θ-MnN, point defect Co_Mn, 1 in 16; r2SCAN; substitution energy E_sub: 1.56 eV
CuInS₂, film with its surfaces parallel to the (010) planes, about 8 Å thick (on the ordered crystal's own axes), with Te for the outermost S; PBEsol; calculated minimum direct band gap: 0.978 eV
MgZr2Pt (P4mm), (110) surface, 7.0 Å film; r²SCAN+SOC; work function: 3.83 eV
rhombohedral Na₂SrPbCl₆ (R3), neutral point defect Hᵢ, 40-atom cell; r²SCAN+rVV10; total spin magnetic moment of the cell: 1 μ_B; largest on-site spin moment: 0.343 μ_B
(11-20)-oriented hexagonal W₂MoCrN₄ surface (P-6m2), 4.2 Å film; r2SCAN; mean nearest-neighbour distance: 2.031 Å; z_max − z_min of the slab's atomic positions: 2.765 Å; smallest interatomic separation: 1.935 Å
(100)-oriented tetragonal MnFe₂Ni₃ surface (P4/nmm), 3.5 Å film; LDA; work function: 4.54 eV
(0001)-oriented rhombohedral BaPb₃ surface (R-3m), 22.6 Å film; r2SCAN; work function: 3.05 eV
Nb12SeS3 (Fm-3); LDA (remark: doubtful: it includes the strain energy of another functional's geometry); Nb₃S–Nb₃Se mixing energy (Pm-3n endmembers as reference): 3.251 meV per atom
Ta2Sn3SSe9 (P1), neutral Se vacancy (site 1 of 9), 30-atom cell, from the pure elements; rVV10; E_f: 1.74 eV
(001)-oriented orthorhombic ScRhAs surface (Pnma), 7.5 Å film; PBEsol; surface energy per unit area: 1.85 J m-2
hR24-WB3 (R-3m), P substituting for B, 1 in 24; optB88-vdW; DOS near E_F (about ±0.4 eV): 0.173 states/eV per atom
trigonal NbCr₆Sn₃Ge₃ (P3m1); PBEsol; DOS near E_F (about ±0.4 eV): 1.102 states/eV per atom
monoclinic Sn₆Te₃Se₂ (C2/m); PBEsol (remark: doubtful: the cell and its end members may not have kept one structure); Sn₆Se₅–Sn₆Te₅ mixing energy (C2/m endmembers as reference): -3.083 meV per atom
tetragonal TaPt₄Zn₃ (P4/mmm); optB88-vdW; DOS near E_F (about ±0.4 eV): 0.341 states/eV per atom
Hf2SiGeO8 (I-4m2); SOGGA; CBM effective mass: 0.54 m₀
Mg3Ir2Ag (P4/mmm), (110) surface, 9.0 Å film; r²SCAN+rVV10; work function: 4.32 eV
CaIr2GaSi, (100) film, about 8 Å thick (on the ordered crystal's own axes), with Eu for the outermost Ca; HSE06; DOS near E_F (about ±0.2 eV): 0.340 states/eV per atom; near-E_F spin polarization: 0.13 %; largest on-site spin moment: 6.954 μ_B
Sn2GeSi (P21/m), (010) surface, 4.3 Å film, hydrogen-capped; PBEsol; E_surf with the bulk solid and H₂ molecules as reference states: 0.348 J m-2
NbIr, (101) film, about 9 Å thick, with Ta for the outermost Nb; HSE06; calculated band gap: 0.00 eV
Li2ZrO3 (Cmmm), (100) surface, 6.3 Å film; HSE06; IP: 5.35 eV
TaNb2Al (P4/mmm), Zr substituting for Ta, 1 in 8; PBEsol; substitution energy E_sub: 0.28 eV
orthorhombic Ga₄As₃Bi (Amm2); r2SCAN; length of lattice vector a: 4.124 Å; lattice parameter b: 8.271 Å; c: 11.70 Å
AuInSn (Cm), neutral Au vacancy (site 1 of 4), 36-atom cell; PBEsol; DOS near E_F (about ±0.4 eV): 0.401 states/eV per atom
(001)-oriented monoclinic TaPt₃Ni surface (C2/c), 4.4 Å film; r2SCAN; calculated band gap: 0.00 eV